Simulation summary

Within PBE, CaNbO2S (P4/mmm, no. 123) is found to have a bulk elastic modulus of 128 GPa.
ZrS2 (Pca21, no. 29) (+0.75% uniaxial strain along [100]) was studied in HSE06@PBE, where its calculated min. direct gap equals 2.223 eV.